Simulation summary

When monoclinic Mn3 Ti1 (#12) is calculated with DFT (r2SCAN), the average partial charge on titanium by Bader partitioning is 1.25 e and the average partial charge on manganese by Bader partitioning is -0.42 e.